Crystal	System	Method	Remark	C_Q(¹⁷O) [MHz]
non-crystalline In–Ga–Zn oxide with [In]:[Ga]:[Zn] = 4:1:1	O atom (bonded to 2 In and 2 Zn; 3.40 Å from the defect) at an O vacancy (charge 0; the missing O was bonded to 3 In and 1 Ga; nearest metals Ga at 1.5 Å, In at 1.8 Å, In at 2.3 Å, In at 2.8 Å and In at 3.8 Å)	HSE06 on r2SCAN geometries	such values missed their lab check; a learned potential made the glass	2.57